{"compound": "P_Ru at the Σ5 (210)[001] STGB of CsCl-type RuAl", "system": "one solute atom per 1.19 nm²", "method": "DFT (r2SCAN)", "remark": "not checked against measurements", "segregation energy from a substitutional site in bulk RuAl (negative if bound) (most stable site) [eV]": -2.69}